Computed values

With DFT-r2SCAN, we obtain for C_Si at the Σ3 (112)[1-10] STGB in fluorite-structured CoSi2 (solute at the most compressed Si site of the GB, 1 atom per 1.04 nm²) (remark: not checked against measurements) an impurity segregation energy with respect to a substitutional lattice site in bulk CoSi2 (negative if bound) of -0.31 eV.

Calculations on Cl substituting for Si at the coincidence interface of Si-terminated CoSi2(111) with bcc Ta(110) (on the Si site 1.0 Å from the interface, 1 solute atom per 1.22 nm², 5:8 surface cell match, 24.7° rotation, Ta strained by 0.5% and -1.5%) with DFT-r2SCAN (remark: not checked against measurements; an idealized interface, with no sites tried inside the Ta) yield an impurity segregation energy with respect to a substitutional lattice site in bulk CoSi2 (negative if bound) of -0.65 eV.

With DFT-PBEsol, we obtain for an atom of chlorine in place of silicon at the coincidence boundary between (0001)-oriented ruthenium and the Si-terminated (111) face of CoSi2 (area per solute 0.86 nm², surface cell ratio 7:13, relative rotation 5.2°, residual Ru strain 2% / 2%) (remark: not checked against measurements; an idealized interface, with no sites tried inside the Ru) a lowest segregation energy, referenced to a substitutional site in bulk CoSi2 (negative values favour segregation) of -0.35 eV.

Calculations on Co substituting for Si at the coincidence interface of Si-terminated CoSi2(111) with two sheets of graphene (a single antisite per 1.10 nm², commensurate at 3:7 surface unit cells, relative rotation 10.9°, graphene under 0.1% and 0.1% strain) with r2SCAN+rVV10 (remark: not checked against measurements; an idealized interface, with no sites tried inside the graphene; the antisite atom relaxes over 1 Å off that site) yield a lowest segregation energy, referenced to a substitutional site in bulk CoSi2 (negative values favour segregation) of -0.92 eV.

With DFT-r2SCAN, we obtain for an atom of aluminum in place of silicon at the coincidence boundary between (0001)-oriented titanium and the Si-terminated (111) face of CoSi2 (substituting on the most open Si site, one solute atom per 0.86 nm², matched at 7:12 surface cells, rotated by 10.9°, Ti strained by -2.2% and -2.2%) (remark: not checked against measurements; an idealized interface, with no sites tried inside the Ti; the partner has distorted; the host has moments that may be an artifact; the interface was relaxed in a higher electronic state) an impurity segregation energy with respect to a substitutional lattice site in bulk CoSi2 (negative if bound) of -0.36 eV.

With DFT-PBEsol, we obtain for Cl substituting for Co at the coincidence interface of Si-terminated CoSi2(111) with β-Si3N4(0001) (one solute per 0.49 nm² of interface, lattice-matched at 4:1 surface cells with a 0° twist, mismatch strain of -1.2% and -1.2% taken up by Si3N4) (remark: not checked against measurements; an idealized interface, with no sites tried inside the Si3N4; the solute relaxes over 1 Å off that site) a lowest segregation energy, referenced to a substitutional site in bulk CoSi2 (negative values favour segregation) of -1.38 eV.

With DFT-r2SCAN, we obtain for P substituting for Co at the coincidence interface of Si-terminated CoSi2(111) with N-terminated WC-type TaN(0001) (one solute per 0.86 nm² of interface, lattice-matched at 7:12 surface cells with a 10.9° twist, mismatch strain of -2.2% and -2.2% taken up by TaN) (remark: not checked against measurements; an idealized interface, with no sites tried inside the TaN; a lower structure may exist; the clean interface may be only metastable) a lowest segregation energy, referenced to a substitutional site in bulk CoSi2 (negative values favour segregation) of -0.51 eV.